transition-state theory on optB88-vdW//r2SCAN+rVV10 gives the reaction [C5H7O2]* + AlMe2(OiPr) → Me* + [C5H7O2]AlMe(OiPr)* (AlMe2(OiPr) = isopropoxodimethylaluminium) at a full inhibitor layer of acetylacetone (enol) (bound by Hacac + OH* → C5H7O2* + H2O; 3.6 per nm²), less one molecule per cell, on amorphous Al2O3 with 7.2 OH per nm² (1.11 nm² cell, gas at 10 Pa) (remark: not checked against measurements; a higher saddle may lie on the way; one patch of a glass that a learned potential made; the slab has a lower form; with estimated vibrations) a log10 of the rate constant of the reaction from the adsorbed state in s⁻¹ (250 °C) of 0.4.
transition-state theory on rev-vdW-DF2//r2SCAN+rVV10 predicts that the reaction [C6H8]H* + RuO4 → [C6H8]ORuO2(OH)* at a full inhibitor layer of 1-hexyne (bound by BuCCH → C6H9* + ½ H2; 6.1 per nm²) on bare Cu(111) (1.48 nm² cell, gas at 10 Pa) (remark: not checked against measurements; an unconfirmed saddle; each molecule is taken to wait as the bound ion; the adsorbed precursor is ionized, so this holds only at about one per cell; with estimated vibrations) has a log10 of the rate constant of the reaction from the adsorbed state in s⁻¹ (250 °C) of 0.4.
transition-state theory on rev-vdW-DF2//r2SCAN+rVV10 gives the reaction Hf(NEtMe)4 → Hf(NEtMe)3* + NEtMe* (Hf(NEtMe)4 = tetrakis(ethylmethylamido)hafnium) at a full inhibitor layer of (dimethylamino)trimethylsilane (bound by SiMe3(NMe2) → SiC5H14N* + ½ H2; 1.9 per nm²) on bare Ru(0001) surface (cell footprint 1.57 nm², gas pressure set to 10 Pa) (remark: not checked against measurements; from a constrained structure, not a true saddle; the inhibitors move aside, over an unknown barrier; with estimated vibrations) a log10 of the rate constant of the reaction from the adsorbed state in s⁻¹ (250 °C) of -13.9.
transition-state theory on optB88-vdW//r2SCAN+rVV10 predicts that the reaction N-[C2H6ClSi]* + Hf(NMe2)4 → N-Hf(NMe2)3* + [C2H6ClSi]NMe2 (Hf(NMe2)4 = tetrakis(dimethylamido)hafnium) at a full inhibitor layer of dichlorodimethylsilane (bound by SiMe2Cl2 + H* → SiC2H6Cl* + HCl; 2.6 per nm²) on non-crystalline Si3N4 with 4.3 surface NH2 and 4.3 surface NH per square nanometer (cell footprint 1.16 nm², gas pressure set to 10 Pa) (remark: not checked against measurements; from a constrained structure, not a true saddle; its edge-sharing tetrahedra may be unusually reactive; one patch of a glass that a learned potential made; the slab has a lower form; with estimated vibrations) has a log10 of the rate constant of the reaction from the adsorbed state in s⁻¹ (250 °C) of -36.8.
transition-state theory on HSE06-D3(BJ)//r2SCAN+rVV10 gives the reaction O-H* + Ta(NtBu)(NMe2)3 → O-Ta(NHtBu)(NMe2)3* (Ta(NtBu)(NMe2)3 = (tert-butylimido)tris(dimethylamido)tantalum) at a full inhibitor layer of (dimethylamino)trimethylsilane (bound by SiMe3(NMe2) + H* → SiC3H9* + C2H7N; 0.7 per nm²) on methylated a-SiO2 representing SiOCH, with surface densities of 2.8 nm⁻² for Si-CH3 and 1.4 nm⁻² for OH (cell footprint 1.45 nm², gas pressure set to 10 Pa) (remark: not checked against measurements; one patch of a glass that a learned potential made; the slab may have a lower form; with estimated vibrations) a log10 of the rate constant of the reaction from the adsorbed state in s⁻¹ (250 °C) of 2.6.
transition-state theory on optB88-vdW//r2SCAN+rVV10 gives the reaction O-H* + HfCp2Me2 → O-Hf(C5H5)Me2* + CpH (HfCp2Me2 = bis(cyclopentadienyl)dimethylhafnium) at a full inhibitor layer of acetylacetone (enol) (bound by Hacac + OH* → C5H7O2* + H2O; 3.3 per nm²) on amorphous HfO2 with 6.7 OH per nm² (1.19 nm² cell, gas at 10 Pa) (remark: not checked against measurements; from a constrained structure, not a true saddle; one patch of a glass that a learned potential made; with estimated vibrations) a log10 of the rate constant of the reaction from the adsorbed state in s⁻¹ (250 °C) of -28.8.
transition-state theory on optB88-vdW//r2SCAN+rVV10 gives the reaction Hf(NMe2)4 → Hf(NMe2)3* + NMe2* (Hf(NMe2)4 = tetrakis(dimethylamido)hafnium) at a full inhibitor layer of benzotriazole (bound by benzotriazole → C6H5N3*; 2.0 per nm²) on bare W(110) surface (cell footprint 1.48 nm², gas pressure set to 10 Pa) (remark: not checked against measurements; with estimated vibrations) a log10 of the rate constant of the reaction from the adsorbed state in s⁻¹ (250 °C) of -10.5.
transition-state theory on optB88-vdW//r2SCAN+rVV10 predicts that the reaction [C4H9S]* + SiH3(NiPr2) → NiPr2* + [C4H9S]SiH3 (SiH3(NiPr2) = (diisopropylamino)silane) at a full inhibitor layer of butanethiol (bound by BuSH → C4H9S* + ½ H2; 5.9 per nm²) on bare Mo(110) surface (cell footprint 1.54 nm², gas pressure set to 10 Pa) (remark: not checked against measurements; from a constrained structure, not a true saddle; with estimated vibrations) has a log10 of the rate constant of the reaction from the adsorbed state in s⁻¹ (250 °C) of -64.6.
transition-state theory on rev-vdW-DF2//r2SCAN+rVV10 gives the reaction Ru(dmpd)2 → Ru(dmpd)* + dmpd* (with further changes of bonds; Ru(dmpd)2 = bis(2,4-dimethylpentadienyl)ruthenium) on bare C54-TiSi2(001) (1.57 nm² cell, gas at 10 Pa) (remark: this method missed its lab check on sticking probabilities; a higher saddle may lie on the way; crowded by its periodic images; includes a rearrangement of the surface; other bonds change too; the adsorbed molecule has a nearly broken bond; the saddle may be that of another motion; the slab has a lower form; with estimated vibrations) a log10 of the rate constant of the reaction from the adsorbed state in s⁻¹ (250 °C) of -4.4.
transition-state theory on rev-vdW-DF2//r2SCAN+rVV10 predicts that the reaction Si-H* + MoCp2H2 → Si-MoH(C5H5)2* + H2 (MoCp2H2 = bis(cyclopentadienyl)dihydridomolybdenum) on Si(100)-(2×1):H with one H per dimer atom (cell footprint 1.18 nm², gas pressure set to 10 Pa) (remark: this method missed its lab check on sticking probabilities; with estimated vibrations) has a log10 of the rate constant of the reaction from the adsorbed state in s⁻¹ (250 °C) of -2.5.
transition-state theory on rev-vdW-DF2//r2SCAN+rVV10 predicts that the reaction Mo(PhEt)2 → C16H19Mo* + H* (by C-H scission, on the surface's metal atoms; Mo(PhEt)2 = bis(ethylbenzene)molybdenum) at a full inhibitor layer of butanethiol (bound by BuSH → C4H9S* + ½ H2; 5.6 per nm²), less one molecule per cell, on pristine TiN(100) (cell footprint 1.78 nm², gas pressure set to 10 Pa) (remark: not checked against measurements; a structure isn't fully relaxed; from a constrained structure, not a true saddle; its electronic state is in doubt; the reference layer relaxed to a lower form; with estimated vibrations) has a log10 of the rate constant of the reaction from the adsorbed state in s⁻¹ (250 °C) of -20.8.
transition-state theory on HSE06-D3(BJ)//r2SCAN+rVV10 gives the reaction [C5H6N]* + Ru(tmm)(CO)3 → [C5H6N]Ru(tmm)(CO)2* + CO (Ru(tmm)(CO)3 = tricarbonyl(trimethylenemethane)ruthenium) at a full inhibitor layer of pyridine (bound by pyridine + H* → C5H6N*; 1.4 per nm²) on non-crystalline TiO2 with 4.1 surface OH groups per square nanometer (cell footprint 1.46 nm², gas pressure set to 10 Pa) (remark: not checked against measurements; from a constrained structure, not a true saddle; one patch of a glass that a learned potential made; the reference layer relaxed to a lower form; with estimated vibrations) a log10 of the rate constant of the reaction from the adsorbed state in s⁻¹ (250 °C) of -11.8.